C4H6MnO6 in P212121
functional: r²SCAN+U+rVV10
first-order pressure coefficient of the electronic gap: -95.0 meV/GPa
computed volume deformation potential of the band gap aV: 2.93 eV
computed dE_g^dir/d ln V: 3.02 eV
log-log slope of magnetic moment versus volume: 0.02
bulk modulus B: 30.8 GPa